Within RPBE, the Hf₂ZrN₂(011̄5) surface (#166) is found to have an energy of hydrogen adsorption with the revised Perdew–Burke–Ernzerhof (RPBE) functional of -1.22 eV.
The (001) surface of Mn7AuN2 (P4/mmm) was studied in RPBE, where its energy of hydrogen adsorption with the revised Perdew–Burke–Ernzerhof (RPBE) functional equals -0.07 eV, its energy of nitrogen adsorption with the revised Perdew–Burke–Ernzerhof (RPBE) functional equals -0.64 eV and its RPBE adsorption energy of H relative to that of N equals 0.56 eV.
The (10-12) surface of Zr2Co3Ga (P63/mmc) was studied in RPBE, where its energy of hydrogen adsorption with the revised Perdew–Burke–Ernzerhof (RPBE) functional equals -0.648 eV.
Within RPBE, the Sc₂CoIn(001) surface (#123) is found to have an energy of hydrogen adsorption with the revised Perdew–Burke–Ernzerhof (RPBE) functional of -0.64 eV, an OH adsorption energy (RPBE) of -1.78 eV and a RPBE adsorption energy of H relative to that of OH of 1.14 eV.
Within RPBE, the TaReC(001) surface (#129) is found to have an energy of hydrogen adsorption with the revised Perdew–Burke–Ernzerhof (RPBE) functional of -0.033 eV.
Within RPBE, the (001) surface of Ni3Pt4Sn (I4/mmm) is found to have an energy of hydrogen adsorption with the revised Perdew–Burke–Ernzerhof (RPBE) functional of -0.11 eV, an energy of sulfur adsorption with the revised Perdew–Burke–Ernzerhof (RPBE) functional of -0.472 eV and a RPBE adsorption energy of H relative to that of S of 0.36 eV.
the α-zirconium(0001) surface (#194) (slab: large) was studied in RPBE, where its energy of hydrogen adsorption with the revised Perdew–Burke–Ernzerhof (RPBE) functional equals -0.97 eV, its energy of chlorine adsorption with the revised Perdew–Burke–Ernzerhof (RPBE) functional equals -2.48 eV and its RPBE adsorption energy of H relative to that of Cl equals 1.52 eV.
Within RPBE, the (100) surface of V11Ge8 (Pnma) is found to have an energy of hydrogen adsorption with the revised Perdew–Burke–Ernzerhof (RPBE) functional of -0.74 eV, an energy of sulfur adsorption with the revised Perdew–Burke–Ernzerhof (RPBE) functional of -2.39 eV and a RPBE adsorption energy of H relative to that of S of 1.65 eV.
the NbWNi₆(001) surface (#25) was studied in RPBE, where its energy of hydrogen adsorption with the revised Perdew–Burke–Ernzerhof (RPBE) functional equals -0.51 eV.
Within RPBE, the Ca₃Ni₃Cu(010) surface (#63) is found to have an energy of hydrogen adsorption with the revised Perdew–Burke–Ernzerhof (RPBE) functional of -0.47 eV, a CO adsorption energy (RPBE) of -1.746 eV and a RPBE adsorption energy of H relative to that of CO of 1.28 eV.
Within RPBE, the Ca₂Cu₃(010) surface (#63) (slab: large) is found to have an energy of hydrogen adsorption with the revised Perdew–Burke–Ernzerhof (RPBE) functional of -0.28 eV, an energy of sulfur adsorption with the revised Perdew–Burke–Ernzerhof (RPBE) functional of -2.67 eV and a RPBE adsorption energy of H relative to that of S of 2.39 eV.
The (211) facet of dinickel boride (Ni₂B) (#140) was studied in RPBE, where its energy of hydrogen adsorption with the revised Perdew–Burke–Ernzerhof (RPBE) functional equals -0.42 eV.
Ti₆GaC₄ (#63) was studied in RPBE (remark: −1.17 eV on another face), where its energy of hydrogen adsorption with the revised Perdew–Burke–Ernzerhof (RPBE) functional equals -0.77 eV.
The (001) surface of Ni5InAl4 (P4/mmm) was studied in RPBE, where its energy of hydrogen adsorption with the revised Perdew–Burke–Ernzerhof (RPBE) functional equals 0.04 eV.
The (10-10) surface of CaCu5-type LaCu5 (P6/mmm) was studied in RPBE, where its energy of hydrogen adsorption with the revised Perdew–Burke–Ernzerhof (RPBE) functional equals -0.57 eV, its OH adsorption energy (RPBE) equals -1.83 eV and its RPBE adsorption energy of H relative to that of OH equals 1.25 eV.
Within RPBE, the HfMoSi(210) surface (#62) is found to have an energy of hydrogen adsorption with the revised Perdew–Burke–Ernzerhof (RPBE) functional of -0.894 eV, a CO adsorption energy (RPBE) of -1.89 eV and a RPBE adsorption energy of H relative to that of CO of 1.00 eV.
Within RPBE, the ZrNi₂Si₂(001) surface (#139) (slab: large) is found to have an energy of hydrogen adsorption with the revised Perdew–Burke–Ernzerhof (RPBE) functional of -0.52 eV.
Within RPBE, the ordered MgSe₀.₇₅S₀.₂₅(112̄0) surface (#160) is found to have an energy of hydrogen adsorption with the revised Perdew–Burke–Ernzerhof (RPBE) functional of 1.91 eV.
The (101) surface of Zr2Si (I4/mcm) was studied in RPBE, where its energy of hydrogen adsorption with the revised Perdew–Burke–Ernzerhof (RPBE) functional equals -0.89 eV, its energy of nitrogen adsorption with the revised Perdew–Burke–Ernzerhof (RPBE) functional equals -2.32 eV and its RPBE adsorption energy of H relative to that of N equals 1.432 eV.
Within RPBE, the HfNi₂Si₂(103) surface (#139) is found to have an energy of hydrogen adsorption with the revised Perdew–Burke–Ernzerhof (RPBE) functional of -0.07 eV, an energy of sulfur adsorption with the revised Perdew–Burke–Ernzerhof (RPBE) functional of -2.00 eV and a RPBE adsorption energy of H relative to that of S of 1.93 eV.
the Mo₃MnB₄(111) surface (#25) (slab: large) was studied in RPBE, where its energy of hydrogen adsorption with the revised Perdew–Burke–Ernzerhof (RPBE) functional equals -0.344 eV.
Within RPBE, the Mg₃AgAu₆(101) surface (#11) is found to have an energy of hydrogen adsorption with the revised Perdew–Burke–Ernzerhof (RPBE) functional of 0.174 eV, a CO adsorption energy (RPBE) of -0.05 eV and a RPBE adsorption energy of H relative to that of CO of 0.22 eV.
Within RPBE, ordered In₀.₅Al₀.₅Bi (#122) (remark: relaxed again to a volume 9% larger than its try's) is found to have an energy of hydrogen adsorption with the revised Perdew–Burke–Ernzerhof (RPBE) functional of 0.48 eV, an OH adsorption energy (RPBE) of -0.47 eV and a RPBE adsorption energy of H relative to that of OH of 0.95 eV.
Within RPBE, the (111) surface of Mn6Ni16As7 (Fm-3m) (slab: large) is found to have an energy of hydrogen adsorption with the revised Perdew–Burke–Ernzerhof (RPBE) functional of -0.619 eV.